transition-state theory with Eckart tunneling on PW6B95-D3(BJ)//ωB97X-D3(BJ) gives the gas-phase ligand exchange WH2Cp2 + Al(C2H5)3 → WH(C2H5)Cp2 + AlH(C2H5)2 (remark: not checked against measurements) a log10 k at 100 °C (high-pressure limit, k in cm³ molecule⁻¹ s⁻¹) of -34.9, a log10 k at 200 °C (high-pressure limit, k in cm³ molecule⁻¹ s⁻¹) of -30.9, a log10 k at 300 °C (high-pressure limit, k in cm³ molecule⁻¹ s⁻¹) of -28.3 and a log10 k at 400 °C (high-pressure limit, k in cm³ molecule⁻¹ s⁻¹) of -26.4.